r2SCAN+rVV10 gives Sb on B's site in h-BN (P63/mmc) a distance from the Sb atom to its nearest neighbour, N (charge -2) of 2.06 Å and a displacement of the Sb atom from the lattice site (charge -2) of 1.14 Å.
DD-RSH-CAM predicts that Si-site Sb in orthorhombic silicon carbodiimide nitride (Si2CN4) (Aea2, no. 41) (remark: this charge state isn't settled) has a distance from the Sb atom to its nearest neighbour, N (charge -3) of 1.99 Å and a displacement of the Sb atom from the lattice site (charge -3) of 0.86 Å.
r²SCAN predicts that Sc-site Sb in monoclinic ordered Sc0.125Al0.875N (Cm, no. 8) (ordered phase of the alloy) (remark: this charge state isn't settled) has a distance from the Sb atom to its nearest neighbour, N (charge -2) of 2.12 Å and a displacement of the Sb atom from the lattice site (charge -2) of 0.44 Å.
r²SCAN gives Sb on Ga's site in GaAl7N8 (Cm) (an ordered alloy) a distance from the Sb atom to its nearest neighbour, N (charge +1) of 2.08 Å, a displacement of the Sb atom from the lattice site (charge +1) of 0.04 Å, a distance from the Sb atom to its nearest neighbour, N (charge 0) of 2.08 Å, a displacement of the Sb atom from the lattice site (charge 0) of 0.04 Å, a distance from the Sb atom to its nearest neighbour, N (charge -1) of 2.12 Å and a displacement of the Sb atom from the lattice site (charge -1) of 0.24 Å.